Computed values

formula  symmetry  system  functional  remark  surface energy [J m-2]
AgFSeSr  P4/nmm  (100) surface, 8.4 Å film  PBEsol  doubtful: it includes the strain energy of another functional's geometry  0.66
HInO2  Pmn21  (100) surface, 8.2 Å film  PBE  doubtful: it includes the strain energy of another functional's geometry  1.14
α-ZrSi  Pnma  (010) surface, 3.8 Å film  PET-MAD-S 1.6 (machine-learned potential)  -  1.94
ordered Hf0.5Zr0.5O2  I41/a  (110) surface, 7.2 Å film  PBE  -  0.91
NbP  I41md  (110) surface, 14.2 Å film  r²SCAN  doubtful: it includes the strain energy of another functional's geometry  2.26
ZrSiO4  I-4m2  (100) surface, 7.4 Å film  PBE  -  0.61
ordered Sn0.5Ge0.5O2  P21/c  (010) surface, 4.6 Å film  PW91  doubtful: it includes the strain energy of another functional's geometry  0.87
Ge2Se3Sn  P3m1  (11-20) surface, 8.0 Å film  SevenNet-l3i5 (machine-learned potential)  -  0.18
CN2Zr3  P-3m1  (10-10) surface, 5.6 Å film  LDA  doubtful: it includes the strain energy of another functional's geometry  3.17
LiScTe2  R3m  (11-20) surface, 9.2 Å film  SevenNet-0 (machine-learned potential)  -  0.03
AlAuTe2  R3m  (11-20) surface, 4.5 Å film  vdW-DF-cx  doubtful: it includes the strain energy of another functional's geometry  0.16
argutite (GeO2)  -  (100) surface, 8.9 Å film  PBEsol+D3(BJ)  doubtful: it includes the strain energy of another functional's geometry  1.55